formula  symmetry  system  method  result
hexagonal Pd₂Ge  -  +1.5% (10-10) biaxial strain  PET-OMat-S (machine-learned potential)  energy relative to the unstrained structure 2.540 meV atom⁻¹; mean biaxial stress (tension positive) 1.680 GPa
rhombohedral ordered Mg₀.₅Hg₀.₅S  No. 160  -0.8% axial strain in the [11-20] direction  PBE+D3  cell volume per atom 24.3 Å³ per atom